Calculated properties

the reaction CH2CHCHC* → CHCHCHC* + H* on Mo(110) / harmonic transition-state theory on r2SCAN+rVV10//rev-vdW-DF2 (remark: the same calculation in rev-vdW-DF2 missed its lab check on barriers) / decadic logarithm of the forward rate coefficient in s⁻¹ at 200 °C 10.7 / decadic logarithm of the forward rate coefficient in s⁻¹ at 300 °C 11.1 / decadic logarithm of the forward rate coefficient in s⁻¹ at 400 °C 11.5 / log10 of the reverse rate constant in s⁻¹ at 300 °C, per site at unit coverages 4.3
the reaction RuF* → Ru* + F* on Ru(0001) precovered with 5.9 I per nm², 1.02 nm² cell / harmonic transition-state theory on optB88-vdW//rev-vdW-DF2 (remark: the same calculation in rev-vdW-DF2 missed its lab check on clean surfaces' barriers; the barrier may be too high, as the path starts above the reactants' lowest state) / decadic logarithm of the forward rate coefficient in s⁻¹ at 200 °C 7.7 / decadic logarithm of the forward rate coefficient in s⁻¹ at 300 °C 8.6 / decadic logarithm of the forward rate coefficient in s⁻¹ at 400 °C 9.3 / log10 of the reverse rate constant in s⁻¹ at 300 °C, per site at unit coverages 8.2